Crystal; Symmetry; System; Theory; d_min(Nb–O), q = -3 [Å]; Displacement of Nb from the lattice site in charge state -3 [Å]; d_min(Nb–O), q = -4 [Å]; Displacement of Nb from the lattice site in charge state -4 [Å]; d_min(Nb–O), q = -5 [Å]; Displacement of Nb from the lattice site in charge state -5 [Å]
wurtzite beryllium oxide; P6_3mc; Nb substitutional on Be (Nb_Be); DD-RSH-CAM; 2.03; 0.62; 2.08; 0.63; 2.11; 0.62